Calculated properties

FeMnN2 (I-42d, No. 122), (102) face by DFT-r2SCAN → work function 4.45 eV
RuCa2O5 (P-1, No. 2) by DFT-r2SCAN → largest atomic moment 0.94 μB, magnetisation 0.00 T, lead of parallel spins over the best other order -15 meV per magnetic atom
GaZn2Mn3 (P-3m1, No. 164) by DFT-r2SCAN (remark: the magnetic order is undecided) → largest atomic moment 3.76 μB, magnetisation 0.46 T, size of the spin polarisation at Fermi level 19 %, lead of parallel spins over the best other order -1 meV per magnetic atom
Cu5Ir3 (P4/nmm, No. 129) by DFT-r2SCAN → density 14.78 g/cm³, energy above competing phases 19 meV/atom, cohesive energy 5.09 eV/atom, states at Fermi level 0.51 per eV per atom
InGaSe2 (R3m) by DFT-HSE06 → calculated least direct gap 1.27 eV
InCu4Y (Cmmm, No. 65) by the RPA on formation and cohesion (on r2SCAN's orbitals) → cohesive energy by the RPA 3.52 eV per atom
Ga2TeF4 (P21/c) by DFT-r2SCAN → formation energy -2.25 eV/atom
Cr3S4 (I41/amd, No. 141) by r2SCAN+U → shear modulus 34 GPa, Young's modulus 89 GPa
PdC (Cmmm, No. 65) by r2SCAN+rVV10 → formation energy 1.03 eV/atom
CuO (P4/mbm, No. 127) by r2SCAN+U → magnetic moment 0.25 μB/atom
Ni3AlSn (Pnma) by DFT-r2SCAN → magnetic moment 0.00 μB/atom
W2TaN5 (Pca21, No. 29) by DFT-r2SCAN → density 12.16 g/cm³, energy above competing phases 24 meV/atom, cohesive energy 6.73 eV/atom
Mo2AlN5 (P3m1, No. 156) by DFT-r2SCAN → formation energy -0.65 eV/atom
Tl5Te2Cl (I4/mcm, No. 140) by r2SCAN+rVV10 → magnetic moment 0.00 μB/atom
KMnMoO4F (Pna21) by DFT-r2SCAN → density 3.28 g/cm³, energy above competing phases 25 meV/atom, cohesive energy 5.10 eV/atom
ZrScSrN3 (P2/c, No. 13) by DFT-r2SCAN → calculated band gap 0.72 eV
Sc2SeS2 (C2/m, No. 12) by diffusion Monte Carlo on cohesion (with LDA's fixed nodes) → cohesive energy by diffusion Monte Carlo 5.28 eV per atom
IrBiYSe5 (Pmc21, No. 26) by r2SCAN+rVV10 → magnetic moment 0.00 μB/atom
VCrO4 (Pmn21, No. 31) by r2SCAN+U (remark: not an altermagnet) → spin polarisation of a current along its best direction 0.00 %, largest altermagnetic splitting 0.00 eV, mean altermagnetic splitting 0.000 eV
InGe2As (I-42d) by r2SCAN+rVV10 → shear modulus 34 GPa, Young's modulus 86 GPa
VSr5Sb4 (P-6m2, No. 187) by DFT-r2SCAN → density 4.54 g/cm³, energy above competing phases 289 meV/atom, cohesive energy 3.22 eV/atom, states at Fermi level 0.33 per eV per atom
MgB3C2N (C2/c, No. 15) by DFT-r2SCAN → volume 9.8 Å³/atom
Lu2BaS4 (Pnma, No. 62), (100) face by DFT-r2SCAN → surface energy 0.69 J/m2
Ru2TiCrSrBa2KO12 (Cmme, No. 67) by r2SCAN+U → largest atomic moment 2.27 μB, magnetisation 0.14 T, lead of parallel spins over the best other order -200 meV per magnetic atom
CoB (R-3m, No. 166), (01-12) face, NM calculation by DFT-r2SCAN → work function 5.07 eV
Al6Ni4Mn (Immm, No. 71) by DFT-PBEsol → largest atomic moment 1.63 μB, magnetisation 0.00 T, size of the spin polarisation at Fermi level 0.00 %, lead of parallel spins over the best other order -23 meV per magnetic atom
AgNi3Fe2O10B2 (P21/c, No. 14) by r2SCAN+U → calculated least direct gap 0.70 eV
Ir2RuO7 (C2221, No. 20) by r2SCAN+rVV10 → density 9.50 g/cm³, energy above competing phases 23 meV/atom, cohesive energy 5.14 eV/atom, states at Fermi level 0.52 per eV per atom
IrAlMgNaO6 (P312, No. 149) by r2SCAN+rVV10 → bulk modulus 65 GPa
Al2RhFe (P4/mmm, No. 123), (102) face by DFT-r2SCAN → surface energy 2.06 J/m2
Fe2PbO4 (I-4, No. 82) by DFT-HSE06 → volume 16.6 Å³/atom
Fe3Si5 (P-4n2, No. 118) by DFT-r2SCAN → magnetic moment 0.25 μB/atom